According to DFT (PBEsol), Ni2MnSr3O9 (P-3m1) has a D(E) averaged from about 0.4 eV below to about 0.4 eV above EF of 0.962 states/eV per atom, a spin polarization P close to the Fermi level of 29.36 % and a maximum local spin moment of 1.690 μB.